Compound & System & Functional & Remark & 0 K thermochemical threshold energy [eV] \\
\hline
ionizing electron–Al(PH$_{3}$) collision yielding PH$_{3}$⁺ + Al + 2e in the gas phase & - & ωB97M-V//ωB97X-D3(BJ) & not checked against measurements & 10.08 \\
gas-phase dissociative electron attachment e⁻ + (CH2SiH3)2 → SiH3CH2CH2⁻ (as loosely held pieces) + SiH3 & parent molecule: 1,4-disilabutane & B2GP-PLYP-D3(BJ)//ωB97X-D3(BJ) & not checked against measurements & 3.00 \\
gas-phase EI fragmentation ZrCl$_{3}$I + e⁻ → [ZrCl$_{3}$]⁺ + I + 2e⁻ & - & B2GP-PLYP-D3(BJ)//ωB97X-D3(BJ) & not checked against measurements & 11.39 \\
gas-phase dissociative electron attachment e⁻ + SnH(OMe)3 → SnH(OMe)2 + OCH3⁻ & - & r²SCAN-D4//ωB97X-D3(BJ) & not checked against measurements & 1.56 \\
the gas-phase dissociative electron attachment e⁻ + TiOCl → TiO⁻ + Cl & - & r²SCAN-D4//ωB97X-D3(BJ) & not checked against measurements & 3.62 \\
gas-phase dissociative ionization e⁻ + AlMe2(GeH3) → AlMe2 + GeH3⁺ + 2 e⁻ & - & B2GP-PLYP-D3(BJ)//ωB97X-D3(BJ) & not checked against measurements & 10.90 \\
the gas-phase dissociative electron attachment e⁻ + Al(MeCp)Me2 → AlMe2⁻ + MeCp & - & B2GP-PLYP-D3(BJ)//ωB97X-D3(BJ) & not checked against measurements & 2.53 \\
RuI⁻ + O dissociation channel of electron attachment to an isolated RuOI molecule & - & CCSD(T)//ωB97X-D3(BJ) & not checked against measurements; some of this molecule's thresholds have a large triples correction; a ground state's spin is unsure & 3.11 \\
the gas-phase dissociative ionization e⁻ + TiCl2(OEt) → TiCl2 + OEt⁺ (rearranged) + 2 e⁻ & - & B2GP-PLYP-D3(BJ)//ωB97X-D3(BJ) & not checked against measurements & 10.91 \\
gas-phase EI fragmentation PO$_{2}$F + e⁻ → [POF]⁺ + O + 2e⁻ & - & CCSD(T)//ωB97X-D3(BJ) & not checked against measurements & 16.60 \\
dissociative electron ionisation of an isolated GeBr$_{3}$I molecule giving neutral GeBr$_{3}$, I⁺ and 2 outgoing electrons & - & PBE0-D3(BJ)//ωB97X-D3(BJ) & not checked against measurements & 12.76 \\
the gas-phase dissociative ionization e⁻ + tBuCOOH → (CH3)3CCO + OH⁺ + 2 e⁻ & parent molecule: pivalic acid & B2GP-PLYP-D3(BJ)//ωB97X-D3(BJ) & this method's mean absolute error is over its lab check's limit & 17.45 \\
gas-phase dissociative ionization e⁻ + SiH2(nPr) → SiH2 + nPr⁺ (rearranged) + 2 e⁻ & - & r²SCAN-D4//ωB97X-D3(BJ) & not checked against measurements & 9.99 \\
gas-phase dissociative ionization e⁻ + SnCl3(NMe2) → SnCl2(NMe2) + Cl⁺ + 2 e⁻ & - & B2GP-PLYP-D3(BJ)//ωB97X-D3(BJ) & not checked against measurements & 16.10 \\
gas-phase dissociative ionization e⁻ + SiF3(StBu) → SiF3⁺ + StBu + 2 e⁻ & - & PBE0-D3(BJ)//ωB97X-D3(BJ) & not checked against measurements & 13.19 \\
gas-phase ion-pair formation e⁻ + SnMe2Et → SnMeEt⁺ + CH3⁻ + e⁻ & - & r²SCAN-D4//ωB97X-D3(BJ) & not checked against measurements & 9.11 \\